Computed values

1. La₃CuSiS₇ [P6₃, #173]: r²SCAN nearest neighbours (Si–S) 2.10 Å, nearest neighbours (Cu–S) 2.25 Å, nearest neighbours (La–S) 2.88 Å
2. MnVF5·2H2O [Imma]: r2SCAN+U nearest neighbours (O–H) 0.97 Å, nearest neighbours (H–F) 1.84 Å, nearest neighbours (V–F) 1.92 Å, nearest neighbours (Mn–F) 2.14 Å
3. SrCo₄O₈ (strontium cobalt oxide) [C2/m, #12]: r2SCAN+U nearest neighbours (Co–O) 1.87 Å, nearest neighbours (Sr–O) 2.52 Å
4. chalcopyrite ZnGeN₂: r²SCAN nearest neighbours (Ge–N) 1.86 Å, nearest neighbours (Zn–N) 2.03 Å
5. BiTeSe [C2/m, #12]: r2SCAN+rVV10 nearest neighbours (Bi–Se) 2.68 Å, nearest neighbours (Te–Te) 2.75 Å
6. AgGa₅Te₈ (silver gallium telluride) [C2, #5]: r2SCAN+rVV10 nearest neighbours (Ga–Te) 2.57 Å, nearest neighbours (Ag–Te) 2.73 Å
7. Zn₂AlO₂N [Cmc2₁, #36]: r²SCAN nearest neighbours (Al–O) 1.81 Å, nearest neighbours (Al–N) 1.84 Å, nearest neighbours (Zn–N) 1.95 Å
8. YNi4P2 [P42/mnm]: r²SCAN nearest neighbours (Ni–P) 2.29 Å, nearest neighbours (Y–P) 2.79 Å
9. CsKHfO₃ (cesium potassium hafnium oxide) [Cmcm, #63]: r²SCAN nearest neighbours (Hf–O) 1.91 Å, nearest neighbours (K–O) 2.64 Å, nearest neighbours (Cs–O) 3.05 Å
10. YOCl [R-3m, #166]: r2SCAN+rVV10 nearest neighbours (Y–O) 2.26 Å, nearest neighbours (Y–Cl) 2.78 Å
11. ZnAl₁₀O₁₆ (zinc aluminum oxide) [R3m, #160]: r²SCAN nearest neighbours (Al–O) 1.75 Å, nearest neighbours (Zn–O) 1.93 Å
12. Zr2N [P42/mnm]: r²SCAN nearest neighbours (Zr–N) 2.27 Å
13. MnScInSe₃ (manganese scandium indium selenide) [Cmcm, #63]: r2SCAN+rVV10 nearest neighbours (Mn–Se) 2.45 Å, nearest neighbours (Sc–Se) 2.73 Å, nearest neighbours (In–Se) 3.20 Å
14. SrPtTeO6 [P312]: r²SCAN nearest neighbours (Te–O) 1.95 Å, nearest neighbours (Pt–O) 2.01 Å, nearest neighbours (Sr–O) 2.52 Å
15. HfMo₂O₈ (hafnium molybdenum oxide) [P-31c, #163]: r2SCAN+rVV10 nearest neighbours (Mo–O) 1.71 Å, nearest neighbours (Hf–O) 2.06 Å
16. AgCSO₃F₃ [R-3, #148]: r2SCAN+rVV10 nearest neighbours (C–F) 1.33 Å, nearest neighbours (S–O) 1.46 Å, nearest neighbours (Ag–O) 2.46 Å
17. MgCuSn [F-43m]: r²SCAN nearest neighbours (Cu–Sn) 2.68 Å, nearest neighbours (Mg–Cu) 2.68 Å
18. LaTeF [P63/mmc]: r²SCAN nearest neighbours (La–F) 2.49 Å, nearest neighbours (La–Te) 3.37 Å
19. Sr2Ti2As2OF2 [I4/mmm]: r²SCAN nearest neighbours (Ti–O) 2.02 Å, nearest neighbours (Sr–F) 2.47 Å, nearest neighbours (Ti–As) 2.70 Å
20. ilmenite KSbO₃: r²SCAN nearest neighbours (Sb–O) 2.00 Å, nearest neighbours (K–O) 2.59 Å
21. GdAlO₃ (gadolinium aluminum oxide) [Imma, #74]: r²SCAN nearest neighbours (Al–O) 1.89 Å, nearest neighbours (Gd–O) 2.28 Å
22. V₃S₄ (vanadium sulfide) [C2/m, #12]: r²SCAN nearest neighbours (V–S) 2.38 Å
23. Sc4ZrN4 [I4/m]: r²SCAN nearest neighbours (Sc–N) 2.16 Å, nearest neighbours (Zr–N) 2.25 Å
24. Sb₂Se [P-3m1, #164]: r2SCAN+rVV10 nearest neighbours (Sb–Se) 2.83 Å, nearest neighbours (Sb–Sb) 2.88 Å
25. Ca4HoO(BO3)3 [Cm]: r²SCAN nearest neighbours (B–O) 1.37 Å, nearest neighbours (Ho–O) 2.21 Å, nearest neighbours (Ca–O) 2.30 Å
26. hcp Co [P63/mmc]: r²SCAN nearest neighbours (Co–Co) 2.46 Å
27. Ba2SnSe2S2 [P21/m]: r2SCAN+rVV10 nearest neighbours (Sn–S) 2.39 Å, nearest neighbours (Sn–Se) 2.50 Å, nearest neighbours (Ba–S) 3.20 Å
28. LaNiTeO6 [C2]: r2SCAN+U nearest neighbours (Ni–O) 1.88 Å, nearest neighbours (Te–O) 1.90 Å, nearest neighbours (La–O) 2.43 Å
29. Cs₂Pb(NO₃)₂Cl₂ [I4₁/amd, #141]: r²SCAN nearest neighbours (N–O) 1.24 Å, nearest neighbours (Pb–O) 2.77 Å, nearest neighbours (Pb–Cl) 2.87 Å, nearest neighbours (Cs–O) 3.17 Å
30. CsCu₂ICl₂ [P2₁/m, #11]: r2SCAN+rVV10 nearest neighbours (Cu–Cl) 2.34 Å, nearest neighbours (Cu–I) 2.64 Å, nearest neighbours (Cs–Cl) 3.43 Å
31. rock salt ScBi: r2SCAN+rVV10 nearest neighbours (Sc–Bi) 2.99 Å
32. Cu₂VO₃(AsO₄) [Cm, #8]: r²SCAN nearest neighbours (V–O) 1.66 Å, nearest neighbours (As–O) 1.68 Å, nearest neighbours (Cu–O) 1.86 Å